amorphous indium gallium zinc oxide with an atomic ratio of In:Ga:Zn = 2:1:1, In atom (bonded to 5 O; to 6 O without the defect; 2.62 Å from the defect) at an O vacancy (charge +2; the missing O was bonded to 3 In and 1 Zn; nearest metals In at 2.4 Å, Zn at 2.5 Å, In at 2.6 Å, In at 2.6 Å and In at 3.4 Å)
functional: r²SCAN
remark: such values missed their lab check, which had only other elements; a learned potential made the glass
nuclear quadrupole interaction constant C_Q(¹¹⁵In): 256 MHz
ηQ: 0.67

amorphous indium gallium zinc oxide with an atomic ratio of In:Ga:Zn = 3:1:1, In atom (with a share of the trapped electrons; neighbours O at 2.10, 2.25, 2.28 and 2.29 Å; nearest metal In at 2.78 Å; 4.9 Å from the defect) at interstitial H (charge -1; as a hydroxyl; nearest metals Zn at 2.5 Å, Ga at 2.5 Å, Zn at 2.5 Å, In at 2.6 Å and In at 2.8 Å)
functional: HSE06 on r²SCAN geometries
remark: such values missed their lab check, which had only other elements; a learned potential made the glass; it may ionize in a larger cell; metals trap two of the electrons, and in HSE06 such forms are almost never as stable as charge +1; includes a lasting rearrangement of the glass
nuclear quadrupole interaction constant C_Q(¹¹⁵In): -232 MHz
ηQ: 0.59

amorphous In-Ga-Zn oxide (In:Ga:Zn = 4:2:3), In atom (bonded to 4 O at 2.03 to 2.15 Å), defect-free, quenched sample 6
functional: r²SCAN with semicore states
remark: such values missed their lab check, which had only other elements; a learned potential made the glass
nuclear quadrupole interaction constant C_Q(¹¹⁵In): -239 MHz

amorphous InGaZnO4 cooled from the melt at 3 K/ps, In atom (bonded to 6 O at 2.10 to 2.25 Å), quenched structure 3, no defects
functional: LAK on r²SCAN geometries
remark: such values missed their lab check, which had only other elements; a learned potential made the glass
nuclear quadrupole interaction constant C_Q(¹¹⁵In): -198 MHz

amorphous indium gallium zinc oxide with an atomic ratio of In:Ga:Zn = 3:1:2, In atom (bonded to 6 O at 2.09 to 2.31 Å), quenched structure 1, no defects
functional: HSE06 on r²SCAN geometries
remark: such values missed their lab check, which had only other elements; a learned potential made the glass
nuclear quadrupole interaction constant C_Q(¹¹⁵In): 219 MHz

non-crystalline In-Zn oxide of metal composition In:Zn = 1:3, In atom (bonded to 6 O; 2.92 Å from the defect) at interstitial H (charge -1; as H on metal; nearest metals Zn at 1.6 Å, Zn at 1.9 Å, In at 2.9 Å, Zn at 3.0 Å and Zn at 3.0 Å)
functional: r²SCAN
remark: such values missed their lab check, which had only other elements; a learned potential made the glass; usually not the lowest form at this charge
nuclear quadrupole interaction constant C_Q(¹¹⁵In): -229 MHz
ηQ: 0.80

amorphous In-Ga-Zn oxide (In:Ga:Zn = 5:1:3), In atom (with a share of the trapped electrons; neighbours O at 2.17, 2.21 and 2.30 Å; nearest metal In at 2.94 Å; 1.35 Å from the defect) at an O vacancy (charge 0; the missing O was bonded to 2 In and 1 Zn; nearest metals In at 1.4 Å, In at 2.1 Å, Zn at 2.2 Å, In at 3.2 Å and Zn at 3.3 Å)
functional: r²SCAN
remark: such values missed their lab check, which had only other elements; a learned potential made the glass
nuclear quadrupole interaction constant C_Q(¹¹⁵In): 195 MHz
ηQ: 0.59

amorphous indium gallium zinc oxide with an atomic ratio of In:Ga:Zn = 4:1:1, In atom (bonded to 6 O; 2.84 Å from the defect) at interstitial H (charge -1; as a hydroxyl; nearest metals Zn at 2.5 Å, In at 2.8 Å, In at 2.8 Å, Ga at 3.0 Å and Ga at 3.1 Å)
functional: HSE06 on r²SCAN geometries
remark: such values missed their lab check, which had only other elements; a learned potential made the glass; it may ionize in a larger cell; metals trap two of the electrons, and in HSE06 such forms are almost never as stable as charge +1
nuclear quadrupole interaction constant C_Q(¹¹⁵In): 292 MHz

amorphous In-Zn oxide (In:Zn = 2:1), In atom (bonded to 6 O; 3.88 Å from the defect) at an O vacancy holding two H (charge +2; as one H on metal and a hydroxyl; the missing O was bonded to 2 In and 2 Zn; nearest metals In at 2.0 Å, Zn at 2.1 Å, In at 2.7 Å, Zn at 3.3 Å and Zn at 3.4 Å)
functional: HSE06 on r²SCAN geometries
remark: such values missed their lab check, which had only other elements; a learned potential made the glass
nuclear quadrupole interaction constant C_Q(¹¹⁵In): 300 MHz

amorphous In-Zn oxide (In:Zn = 5:1), In atom (bonded to 5 O; 3.03 Å from the defect) at an O vacancy holding two H (charge +2; as one H on metal and a hydroxyl; the missing O was bonded to 4 In and 1 Zn; nearest metals Zn at 2.0 Å, In at 2.3 Å, In at 2.6 Å, In at 2.7 Å and In at 2.8 Å)
functional: HSE06 on r²SCAN geometries
remark: such values missed their lab check, which had only other elements; a learned potential made the glass
nuclear quadrupole interaction constant C_Q(¹¹⁵In): 350 MHz

amorphous indium gallium zinc oxide with an atomic ratio of In:Ga:Zn = 10:1:1, In atom (bonded to 6 O; 3.79 Å from the defect) at interstitial H (charge -1; as a hydroxyl; nearest metals In at 2.6 Å, In at 2.7 Å, In at 2.7 Å, In at 2.8 Å and In at 2.9 Å)
functional: r²SCAN
remark: such values missed their lab check, which had only other elements; a learned potential made the glass; it may ionize in a larger cell; metals trap two of the electrons, and in HSE06 such forms are almost never as stable as charge +1
nuclear quadrupole interaction constant C_Q(¹¹⁵In): 164 MHz
ηQ: 0.86

amorphous form of In2O3, In atom (bonded to 4 O at 2.03 to 2.08 Å), quenched structure 2, no defects
functional: LAK on r²SCAN geometries
remark: such values missed their lab check, which had only other elements; a learned potential made the glass
nuclear quadrupole interaction constant C_Q(¹¹⁵In): 291 MHz

amorphous In-Ga-Zn oxide (In:Ga:Zn = 2:2:1), In atom (bonded to 5 O at 2.06 to 2.15 Å), defect-free, quenched sample 5
functional: HSE06 on r²SCAN geometries
remark: such values missed their lab check, which had only other elements; a learned potential made the glass
nuclear quadrupole interaction constant C_Q(¹¹⁵In): 170 MHz

non-crystalline In-Zn oxide of metal composition In:Zn = 1:2, In atom (with a share of the trapped electrons; neighbours O at 2.15, 2.21, 2.24 and 2.62 Å; nearest metal Zn at 2.62 Å; 3.01 Å from the defect) at interstitial H (charge -1; as a hydroxyl; nearest metals Zn at 2.3 Å, Zn at 2.6 Å, Zn at 2.6 Å, Zn at 2.6 Å and Zn at 2.7 Å)
functional: HSE06 on r²SCAN geometries
remark: such values missed their lab check, which had only other elements; a learned potential made the glass; it may ionize in a larger cell; metals trap two of the electrons, and in HSE06 such forms are almost never as stable as charge +1
nuclear quadrupole interaction constant C_Q(¹¹⁵In): -257 MHz
ηQ: 0.58

amorphous indium gallium zinc oxide with an atomic ratio of In:Ga:Zn = 1:3:2, In atom (bonded to 5 O; 2.76 Å from the defect) at interstitial H (charge -1; as a hydroxyl; nearest metals Ga at 2.4 Å, In at 2.7 Å, In at 2.8 Å, Ga at 3.1 Å and Zn at 3.4 Å)
functional: r²SCAN
remark: such values missed their lab check, which had only other elements; a learned potential made the glass; metals trap two of the electrons, and in HSE06 such forms are almost never as stable as charge +1; the sign means little, as η is near 1
nuclear quadrupole interaction constant C_Q(¹¹⁵In): 137 MHz
ηQ: 0.95